Simulation summary

At the vdW-DF2 level, a (10-10) surface slab of Ta2Fe3Co (ca. 12 Å thick, in the ordered crystal's own setting, outermost Fe sites occupied by Mo) shows a net spin moment of 0.48 μB/atom.
According to HSE12s, Li2NbVSe4 (11-20) in P-6m2 (8.6 Å thick film) (remark: doubtful) has a net spin moment of 0.05 μB/atom.
According to r²SCAN, perovskite YRuO3 (001) (10.2 Å thick film) (remark: doubtful: a missing or small moment may come from starting with too little spin, or none) has a net spin moment of 0.20 μB/atom.
At the HISS level, Sc2Co3Ga in P6_3/mmc shows a net spin moment of 0.65 μB/atom.